First-principles data

Task: estimate the r2SCAN+rVV10 result for La-doped tetragonal HfO2 (P42/nmc, 12.5% cation substitution, 3.12% of O sites vacant for charge compensation) with dopants sequentially filling adjacent cation planes perpendicular to the b axis of the polar phase (fully relaxed Hf28La4O62 supercell) (remark: not checked against measurements; the tetragonal cell is distorted, and is tetragonal only on average).
Answer: pseudocubic short-axis length 5.131 Å, length of the middle pseudocubic axis 5.155 Å and longest edge of the pseudocubic cell 5.162 Å

Q: What does r2SCAN with half a core hole give for an O atom (neighbours Ga at 1.92 Å (which has 4 O), In at 2.16 Å (4 O), In at 2.37 Å (6 O), Zn at 2.37 Å (4 O); 2.19 Å from the defect) at an O vacancy (charge +2; the missing O was bonded to 1 In and 2 Ga; nearest metals Ga at 1.9 Å, Ga at 2.0 Å, In at 2.6 Å, In at 3.0 Å and Zn at 3.5 Å) in InGaZnO4 (amorphous, low density, 5.24 g/cm³) (remark: such values missed their lab check; a learned potential made the glass)?
A: The O K-edge onset energy relative to that of the same atom in the defect-free cell is 0.49 eV and the defect-induced shift of the same atom's O K-edge absorption centroid is -0.38 eV.

Task: estimate the r2SCAN result for an O atom (bonded to 3 In; 3.67 Å from the defect) at interstitial H (charge -1; as H on metal; nearest metals Ga at 1.6 Å, In at 2.0 Å, In at 3.1 Å, In at 3.3 Å and In at 3.4 Å) in a-InGaZnO (In:Ga:Zn = 4:1:1) (remark: not checked against measurements; a learned potential made the glass; usually not the lowest form at this charge; includes a lasting rearrangement of the glass; without the cell's charged background, about 0.2 eV higher per unit of positive charge; with the core hole its sign may differ).
Answer: initial-state O 1s core-level binding energy shift relative to the O average in the defect-free film -0.51 eV and initial-state O 1s core-level binding energy shift relative to the same atom in the defect-free structure 0.03 eV

Task: estimate the LAK on r2SCAN geometries result for an In atom (bonded to 6 O; 2.69 Å from the defect) at interstitial H (charge +1; as a hydroxyl; nearest metals Zn at 2.4 Å, Zn at 2.5 Å, Zn at 2.6 Å, Zn at 2.7 Å and In at 2.7 Å) in amorphous indium zinc oxide with an atomic In:Zn ratio of 1:2 (remark: such values missed their lab check, which had only other elements; a learned potential made the glass).
Answer: ¹¹⁵In nuclear quadrupole coupling constant (C_Q) -184 MHz

Task: estimate the harmonic transition-state theory on rev-vdW-DF2 result for CH3I* → CH3* + I* on Si-terminated HfSi(210) (b < c < a) (remark: this method missed its lab check on barriers).
Answer: log10 of the forward rate coefficient in s⁻¹ at 200 °C 6.4, log10 of the forward rate coefficient in s⁻¹ at 300 °C 7.5, log10 of the forward rate coefficient in s⁻¹ at 400 °C 8.2, log10 of the reverse rate constant in s⁻¹ at 300 °C, per site at unit coverages -0.5 and reactive sticking coefficient at 300 °C (log10) -0.1

Task: estimate the PBE0-D3(BJ)/SMD//B3LYP-D4 result for the NH3-promoted aqueous-phase hydrolysis of the Ge-Si linkage in the GeH3-SiH3 cluster representing SiGe (direct reaction in 1 M etchant without forming an adduct, 3 extra explicit solvent waters) (remark: this method missed its lab check; the change with temperature is unreliable; rough, as its top isn't a saddle; ωB97M-V's barriers for Ge and SiGe are far above those from measured etch rates).
Answer: log10 of the Eyring rate constant per bond (s⁻¹) at 80 °C and 1 M etchant -10.6

Task: estimate the rev-vdW-DF2 result for F_i below the Mo/Si-terminated tetragonal MoSi2(110) surface (subsurface interstitial) (1.9 × 10¹⁴ F atoms/cm², most stable position in the 2.15–4.3 Å depth range) (remark: this method missed its lab check on pure metals; metastable, as a structure with a displaced host atom lies over 1 eV lower).
Answer: reaction energy for HF(g) → F(absorbed) + ½ H2(g) (negative if exothermic) 4.34 eV and ΔE relative to on-surface F 5.41 eV

Q: What does RPBE give for a threefold-coordinated C atom with one dangling bond and three Si neighbours, near the interface between SiO2 and the polar (0001) and (000-1) faces of 4H-SiC (model no. 2) (0.8 Å into the 4H-SiC from interface 2, the C face, (000-1), of 4H-SiC against SiO2, total charge 0, reaction: C• + H2 → C-H + H) (remark: one path at one site in one model; the same calculation in HSE06 missed its lab check)?
A: The EIS − E(DB⁰) − E(H2, gas) is 1.35 eV, the relative energy of the final state (zero: separated neutral dangling bond and H2 gas molecule) is 1.19 eV and the reaction energy at infinite separation of reactants and products is 0.45 eV.